Crystal  System  Method  Remark  Energy of the Al_Ir–V_Ir pair relative to the most stable Al state there [eV]
interfacial diffusion of Al along the Ti-terminated Ir(111)–TiN(111) coincidence boundary  surface cell ratio 16:13, misorientation 13.9°, ε1 = 0.8% and ε2 = 0.8% in TiN  r²SCAN  this method missed its lab check; an idealized interface; metastable, as the host can rebuild around the defect  1.16